DFT results

We ran DFT-PBEsol on SnPdSr in #189 and found that its volume is 24 Å³/atom.

When the (11-20) CuNiF₆ surface in #148 (4.9 Å film) is calculated with hybrid DFT (HSE06), the theoretical band gap is 3.0 eV.

When the (101) Pd₄RhTi₅ surface in #123 (8.4 Å film) is calculated with DFT (r2SCAN), the density of states within about 0.2 eV of the Fermi level is 1.099 states/eV per atom.

When a neutral Ta-on-Al antisite defect (TaAl) (next to 6 Al and 6 Ta) in Al₂Ta₃ZrC₂ in #156 (32-atom cell, from the pure elements) is calculated with hybrid DFT (HSE06) (remark: doubtful: it includes the strain energy of another functional's geometry), the formation energy is 1.2 eV.

We ran DFT (LDA) on the (10-10) Sn₂NiPd surface in #164 (13.9 Å film) (remark: doubtful: it includes the strain energy of another functional's geometry) and found that its surface energy is 1.2 J/m2.

We ran r2SCAN+D3(BJ) on a two-dimensional structure of Re₂ZnO₈ in #164 (2 layers) and found that its ionization energy is 9.2 eV.

When Hg4ZnS5 in I-4m2 is calculated with Stillinger-Weber (force field), the volume is 24 Å³/atom.

We ran PBEsol+D3 on a neutral H interstitial in BaBr2 in P31m (27-atom cell) (remark: doubtful) and found that its theoretical widest gap near the Fermi level is 1.676 eV.

When the (110) Al₃CuNi₂ surface in #123 (6.1 Å film) is calculated with mTASK (remark: doubtful: the run may have ended in a false, metastable or unconverged electronic or spin state), the work function is 4.5 eV.

We ran DFT-PBEsol on P-site Si (SiP) (site 1 of 2) in Al₃P₂Sb in #156 (1 in 18) (remark: doubtful) and found that its substitution energy is 1.4 eV.

We ran DFT-PBEsol on Cu-site Mn (MnCu) in ZnCu₂SiS₂Se₂ in #5 (1 in 8) (remark: doubtful: the moment doesn't fit the electron count, so bands are partly filled on this k-mesh) and found that its net spin moment of the cell is 4.111 μB and its largest spin moment on one atom is 3.466 μB.

We ran HSE06+D3 on 4H-AgI and found that its theoretical smallest direct gap is 2.643 eV and its hole mass (harmonic mean over directions) is 0.761 m_e. Experiment gives AgI (wurtzite, P63mc) a band gap of 2.8 eV (300 K).

When ordered MoS₀.₅SeTe₀.₅ in #12 is calculated with PET-MAD-S 1.6+D3(BJ) (machine-learned potential), the volume is 21 Å³/atom.

When ordered RuGe₀.₁₂₅Si₀.₈₇₅ in #123 is calculated with DFT (r2SCAN), the formation energy is -0.6 eV/atom.

When the (100) Pd₂Pt₂Ca₂P₃ surface in #119 (6.1 Å film) is calculated with hybrid DFT (HSE06), the theoretical band gap is 0.0 eV.

When the (110) surface of Mg3ZrAu2 in Pmc21 (4.0 Å film) is calculated with HISS (remark: doubtful), the density of states within about 0.2 eV of the Fermi level is 0.693 states/eV per atom.